Simulation summary

formula & symmetry & functional & result \\
\hline
MnNiIrGa & I-4m2 & DFT-r2SCAN & ε$_2$ at 0.5 eV excluding the intraband (Drude) term 14; ε$_2$ at 0.75 eV excluding the intraband (Drude) term 28; ε$_2$ at 1 eV excluding the intraband (Drude) term 45; ε$_2$ at 1.25 eV excluding the intraband (Drude) term 45; ε$_2$ at 1.5 eV excluding the intraband (Drude) term 35; ε$_2$ at 2 eV excluding the intraband (Drude) term 36 \\
Gd$_5$O$_{10}$Te$_2$Cl$_3$ & C2/m & DFT-r2SCAN & mean Bader basin volume V$_{Bader}$ of Gd 14.9 Å³; mean Bader basin volume V$_{Bader}$ of Te 18.8 Å³; mean Bader basin volume V$_{Bader}$ of Cl 30.7 Å³; mean Bader basin volume V$_{Bader}$ of O 14.3 Å³ \\
double perovskite PtMgLa$_2$O$_6$ & - & r²SCAN + SOC & hole-band spin splitting 0.00 meV; VB spin-splitting coefficient α 0.00 eV Å; spin-orbit-induced spin splitting in the conduction band 0.00 meV; spin-splitting parameter α of the conduction band 0.00 eV Å \\
intermetallic Ba$_2$MgIn$_3$Al$_4$ & P-4m2 & DFT-r2SCAN & ε$_2$ at 0.5 eV excluding the intraband (Drude) term 50; ε$_2$ at 0.75 eV excluding the intraband (Drude) term 30; ε$_2$ at 1 eV excluding the intraband (Drude) term 25; ε$_2$ at 1.25 eV excluding the intraband (Drude) term 20; ε$_2$ at 1.5 eV excluding the intraband (Drude) term 21; ε$_2$ at 2 eV excluding the intraband (Drude) term 30 \\
francium palladium gold arsenide (Fr$_2$Pd$_2$AuAs$_2$) & C2/m & r²SCAN+rVV10 & DOS at E$_F$ with SOC 0.28 per eV per atom \\
LuRu3O9 & P21/m & DFT-HSE06 & calculated E$_g$^dir 1.47 eV \\
NiZn2 & Pnma & DFT-r2SCAN & unscreened plasma frequency 5.70 eV; Fermi-surface rms average of v$_F$ 7.30 ×10⁵ m/s; resistivity–mean free path product (ρλ) 11.5 ×10⁻¹⁶ Ω m²; minimum unscreened plasma frequency 4.38 eV; largest intraband plasma frequency 7.16 eV; best-axis ρλ 7.59 ×10⁻¹⁶ Ω m² \\
Bi$_2$Ir$_2$NbSc & Pmn2$_1$ & DFT-r2SCAN & mean Bader basin volume V$_{Bader}$ of Sc 11.6 Å³; mean Bader basin volume V$_{Bader}$ of Nb 15.6 Å³; mean Bader basin volume V$_{Bader}$ of Ir 25.5 Å³; mean Bader basin volume V$_{Bader}$ of Bi 25.7 Å³ \\